At the PBEsol level, ScRu2CoGa4 (R-3m) shows a density of states within about 0.2 eV of the Fermi level of 0.340 states/eV per atom, a shear modulus (Hill average) of 58.14 GPa, a Young's modulus (Hill average) of 155.7 GPa, an elastic constant C11 of 270.4 GPa, an elastic constant C12 of 146.3 GPa and an elastic constant C13 of 110.3 GPa. At the PBEsol level, a 2D sheet of HgI2 shows an electron affinity of 4.37 eV. At the PBEsol level, La5YP2As4 (C2/m) shows a volume of 27.1 Å³/atom. At the PBEsol level, Mn_Mg (site 1 of 2) in Mg3Sc4Se8 (C2/m) (1 in 6) shows a density of states within about 0.4 eV of the Fermi level of 0.325 states/eV per atom, a spin polarisation near the Fermi level of -6.12 %, a net spin moment of the cell of 4.546 μB and a largest spin moment on one atom of 4.155 μB. According to PBEsol, Ti_Hf in HfNbNiGe2 (C2/m) (1 in 6) has a substitution energy of 0.24 eV. According to WC, Ni3PdAu2Zn2 (Fmmm) has a net moment of 0.12 μB/atom. At the r2SCAN+rVV10 level, LaY5Ir2O14 (C2/m) shows a net moment of 0.18 μB/atom. According to r2SCAN, Cd substituting for Zn (12-fold site) in Mg7YZn5 (C2) (1 in 10) has a lattice constant a of 10.99 Å, a lattice constant b of 9.667 Å, a lattice constant c of 5.404 Å, a mean distance from the doped site to its 12 nearest neighbours of 3.006 Å and a change in volume per atom of 1.601 %.